Simulation summary

- NaCrSe2 (space group R3m), (11-20) surface, 7.4 Å film: HSE03 magnetic moment per atom 0.75 μB per atom
- fluorite-type PtAl2 (space group Fm-3m), Li substituting for Pt, 1 in 16: DFT (PBEsol) (remark: doubtful) substitutional energy 3.28 eV
- In2 Pt9 W1 (space group P4/mmm, no. 123): r2SCAN+SOC formation energy -0.36 eV per atom
- Cu1 Ni1 Zr4 (space group I422, no. 97): HISS average volume per atom 18.8 Å3/atom
- Ga5 Mg6 N1 (space group R-3c, no. 167), neutral gallium antisite on the magnesium site (GaMg), 24-atom host supercell: GAM average DOS within approximately ±0.4 eV of the Fermi level 0.310 states/eV per atom
- Mn1 Pt8 (space group I4/mmm, no. 139): r2SCAN meta-GGA magnetic moment per atom 0.58 μB per atom
- Al3 Rh1 Sc3 Si2 (space group P-62m, no. 189), aluminum-site cadmium (CdAl), on 1 of 9 sublattice sites: MACE-MPA-0 (machine-learned potential) substitutional energy 1.03 eV
- C2 Fe1 Mg1 O6 (space group R-3, no. 148), iron-site chromium (CrFe), on 1 of 4 sublattice sites: AM05 average DOS within approximately ±0.4 eV of the Fermi level 0.371 states/eV per atom, spin polarization near the Fermi level -62.20 %, net spin magnetisation per cell 15.75 μB, largest on-site spin moment 3.558 μB
- CoNi4 (space group I4/m), (110) surface, 11.6 Å film: r2SCAN+rVV10 electron work function 4.42 eV
- In1 Ir1 (space group C2/m, no. 12), (100)-oriented surface, 17.4 Å thick layer: DFT-LDA (remark: doubtful: it includes the strain energy of another functional's geometry) specific surface energy 2.33 J m-2
- Ni2 Se4 Zn1 (space group I4_1/amd, no. 141), neutral zinc antisite on the nickel site (ZnNi), 28-atom supercell, elemental reference states: HSE06 hybrid DFT (remark: doubtful: it includes the strain energy of another functional's geometry) formation enthalpy -0.49 eV
- Co1 Pt1 Re1 V1 (space group P2/m, no. 10): PBEsol+DMFT theoretical bandgap 0.00 eV
- Be6 S5 Se1 (space group P31m, no. 157): DFT-LDA electron effective mass 0.52 mₑ
- AgCd (space group Pm-3m): r2SCAN+rVV10 average DOS within approximately ±0.2 eV of the Fermi level 0.249 states/eV per atom, average Fermi velocity 15.62 10⁵ m/s
- Ni3 Y1 (space group C2/m, no. 12), yttrium-site tantalum (TaY) (16-fold site), on 1 of 9 sublattice sites: HSE06 hybrid DFT (remark: doubtful: the cells may be in different spin or electronic states, so their differences needn't come from the stated change) substitutional energy 2.61 eV
- Ag2 As1 In1 Se4 (space group Aem2, no. 39): DFT (PBEsol) (remark: doubtful) mh* (harmonic average over directions) 1.270 mₑ
- Cd1 Cs1 Cu1 S1 Se1 (space group C2/m, no. 12): r2SCAN meta-GGA Debye temperature derived from elastic moduli 137.1 K
- NaCaIrH6 (space group F-43m), neutral Ir-on-Na antisite, 72-atom cell: r2SCAN+D3(BJ) net spin magnetisation per cell 2 μB, largest on-site spin moment 0.817 μB
- Co1 Mo1 Ni2 Si5 (space group I-4m2, no. 119), (100)-oriented surface, 7.5 Å thick layer: PET-OMat-S (machine-learned potential) specific surface energy 1.62 J m-2
- Mg3 N8 Si3 Y2 (space group Pm, no. 6), silicon-site aluminum (AlSi) (site 2 of 2), on 1 of 6 sublattice sites: DFT (PBEsol) net spin magnetisation per cell 0.998 μB, largest on-site spin moment 0.274 μB
- GdNiO3 (space group R-3c), Ti substituting for Gd, 1 in 8: r2SCAN meta-GGA (remark: doubtful) average DOS within approximately ±0.4 eV of the Fermi level 0.127 states/eV per atom
- Bi1 Ga1 O3 (space group Cm, no. 8): r2SCAN meta-GGA mh* (harmonic average over directions) 0.963 mₑ
- CaRuGa2 (space group R-3m): TM average DOS within approximately ±0.2 eV of the Fermi level 0.441 states/eV per atom, average Fermi velocity 5.584 10⁵ m/s
- ordered RbMg0.5Cd0.5F3 (space group Fm-3m, no. 225), (110)-oriented surface, 6.0 Å thick layer: HSE12s CBM depth below vacuum 2.93 eV